Calculated properties

When tetragonal HfTi$_{5}$N$_{6}$ [P4/mmm] is calculated with vdW-DF-cx, the volume is 10 Å³ per atom.